- KBr3 in R-3m, (10-10) surface, 10.7 Å film: DFT-PBEsol calculated bandgap 1.74 eV
- HgSnSe (11-20) in P3m1, thickness t = 8.3 Å: DFT-PBEsol calculated bandgap 0.52 eV
- Cu2O3 in Fdd2, (110) surface, 14.9 Å film: r2SCAN+rVV10 (remark: doubtful: the gap is so narrow that the bands may be crossed or inverted) calculated bandgap 0.06 eV
- Mg2CdZn3S6 in P31m: DFT-HSE06 calculated bandgap 3.43 eV